Calculated properties

SbScSeTe2 (P2_1/m) by r2SCAN0 -> calculated band gap 1.96 eV
Ca3PbSe4 (Pmmm) by PBEsol (remark: without LO-TO splitting) -> highest zone-center phonon frequency 214 cm⁻¹
AgLi7O4 (P-43m) by PBE+D3(BJ) -> volume 9.2 Å³ per atom
AlGaInN3 (Cc) by PBE -> mean electron effective mass 0.17 electron masses
BaMn2O6Sr (Fm-3m) by r²SCAN (remark: not the ground state; doubtful) -> density of states within about 0.2 eV of the Fermi level 0.139 states/eV per atom, spin polarisation near the Fermi level 11.22 %
Ta2V3MoC6 (P3m1), on the lattice of Ta2Nb3MoC6 by r²SCAN -> density of states within about 0.4 eV of the Fermi level 0.524 states/eV per atom
CaHf2O6Sr (Amm2) by PBEsol -> formation energy -3.39 eV per atom
NbO5Ta (Cm) by r²SCAN -> lattice constant a 12.97 Å, lattice constant b 3.835 Å, lattice constant c 3.923 Å, density 6.024 g/cm³, mean distance to the nearest neighbour 1.876 Å, β of the conventional cell 90.58 °
GeSi (Cm), using the SiSn cell parameters by PBE -> mean distance to the nearest neighbour 2.578 Å, mean distance from the Ge site to its 4 nearest neighbours 2.643 Å
AgOSY (Pmm2) by SevenNet-0+D3(BJ) (machine-learned potential) (remark: without LO-TO splitting) -> highest zone-center phonon frequency 363 cm⁻¹
Mn4O6Sr (P-4m2) by PBE+U -> formation energy -1.97 eV per atom
Cd2SSe (P3m1) by HSE06@PBE -> calculated smallest direct gap 1.462 eV